DFT results

At the LDA+U level, MnPdPtO6 in P-31c (no spin) (remark: doubtful: it includes the strain energy of another functional's geometry) shows an E − EFM (FM-initialized reference) of 2713 meV per Mn atom. According to mBEEF, tetragonal Mn5SeTe4 in I-4m2 (NSP calculation) (remark: doubtful: it includes the strain energy of another functional's geometry) has an E − EFM (FM-initialized reference) of 2454 meV per Mn atom. According to DFT (LDA), tetragonal Sc5MnPd4 in P4/mmm (NSP calculation) (remark: doubtful) has an E − EFM (FM-initialized reference) of 31.66 meV per Mn atom. According to hybrid DFT (HSE06), trigonal MnNb2S4Se2 in P3m1 (opposite spins on successive (0001) layers) (remark: doubtful: it includes the strain energy of another functional's geometry) has an E − EFM (FM-initialized reference) of 8.39 meV per Mn atom. According to DFT (r2SCAN), MnPd2Al4 in R-3m (spins alternating (10-11) planes) (remark: doubtful: it includes the strain energy of another functional's geometry) has an E − EFM (FM-initialized reference) of 6.25 meV per Mn atom. According to DFT (r2SCAN), MnW5 in Cmmm (spins alternating (001) planes) (remark: doubtful: it includes the strain energy of another functional's geometry) has an E − EFM (FM-initialized reference) of 187.3 meV per Mn atom. At the hybrid DFT (HSE06) level, monoclinic Mn2Ag2AsS6 in C2/m (opposite spins on successive (100) layers) (remark: doubtful: it includes the strain energy of another functional's geometry) shows an E − EFM (FM-initialized reference) of 191.6 meV per Mn atom. At the hybrid DFT (HSE06) level, orthorhombic Mn2B3 in Cmcm (NSP calculation) (remark: doubtful: it includes the strain energy of another functional's geometry) shows an E − EFM (FM-initialized reference) of 1204 meV per Mn atom. According to rMS-RPBEl, trigonal La6Mn2InGaS14 in P3 (NSP calculation) (remark: doubtful: it includes the strain energy of another functional's geometry) has an E − EFM (FM-initialized reference) of 1317 meV per Mn atom. At the BEEF-vdW level, Sr2Mn2OSe2F2 in I4/mmm (spins alternating (101) planes) (remark: doubtful: it includes the strain energy of another functional's geometry) shows an E − EFM (FM-initialized reference) of -322.6 meV per Mn atom. At the DFT (LDA) level, monoclinic MnGeSe4 in P2/m (opposite spins on successive (100) layers) (remark: doubtful: it includes the strain energy of another functional's geometry) shows an E − EFM (FM-initialized reference) of -18.85 meV per Mn atom. At the DFT (r2SCAN) level, trigonal InMnGaCl6 in P312 (NSP calculation) (remark: doubtful: it includes the strain energy of another functional's geometry) shows an E − EFM (FM-initialized reference) of 3237 meV per Mn atom. According to DFT (LDA), rhombohedral Mn2Pd4InSn in R-3m (NSP calculation) (remark: doubtful: it includes the strain energy of another functional's geometry) has an E − EFM (FM-initialized reference) of 1413 meV per Mn atom.